* KInO2 (R-3m, no. 166), fixed KLuO2 cell: B3LYP theoretical band gap 3.50 eV
* LiSnGaF6 (P312): DD-RSH-CAM theoretical band gap 7.34 eV